GaZn₃Ni₃ (R-3m, rhombohedral) by r2SCAN => room-temperature resistivity 15.5 μΩ-cm